[r²SCAN+U] MnTcO3 (#62): energy by which the lowest altermagnetic ordering is favored over its best non-AM competitor = 10.0 meV per magnetic atom, avg. altermagnetic splitting ΔE_avg = 0.038 eV, maximum altermagnetic spin splitting = 0.25 eV
[DFT (r2SCAN)] ScFe6Co6 (#166): E_f = -0.17 eV/atom